Computed values

Te$_2$Se in R3m
functional: r2SCAN+rVV10 and r2SCAN
remark: signs depend on the cell's orientation
piezoelectric tensor component e$_{15}$: 0.16 C m⁻²
piezoelectric tensor component e$_{22}$: -0.94 C m⁻²
piezoelectric tensor component e$_{31}$: -0.13 C m⁻²
piezoelectric tensor component e$_{33}$: -0.46 C m⁻²

CaAs2S4 in P1
functional: r2SCAN+rVV10 and r2SCAN
remark: signs depend on the cell's orientation
piezoelectric tensor component e$_{11}$: 0.34 C m⁻²
piezoelectric tensor component e$_{12}$: 0.11 C m⁻²
piezoelectric tensor component e$_{13}$: -0.05 C m⁻²
piezoelectric tensor component e$_{14}$: 0.13 C m⁻²
piezoelectric tensor component e$_{15}$: 0.11 C m⁻²
piezoelectric tensor component e$_{16}$: -0.14 C m⁻²

Cd$_2$OS in Cm
functional: r²SCAN
remark: signs depend on the cell's orientation
piezoelectric tensor component e$_{11}$: 0.51 C m⁻²
piezoelectric tensor component e$_{12}$: -0.36 C m⁻²
piezoelectric tensor component e$_{13}$: -0.44 C m⁻²
piezoelectric tensor component e$_{15}$: 0.23 C m⁻²
piezoelectric tensor component e$_{24}$: -0.57 C m⁻²
piezoelectric tensor component e$_{26}$: -0.26 C m⁻²

GaPOS3 in P1
functional: r²SCAN
remark: signs depend on the cell's orientation
piezoelectric tensor component e$_{21}$: -0.07 C m⁻²
piezoelectric tensor component e$_{22}$: 0.03 C m⁻²
piezoelectric tensor component e$_{23}$: 0.03 C m⁻²
piezoelectric tensor component e$_{24}$: -0.05 C m⁻²
piezoelectric tensor component e$_{25}$: 0.04 C m⁻²
piezoelectric tensor component e$_{26}$: 0.03 C m⁻²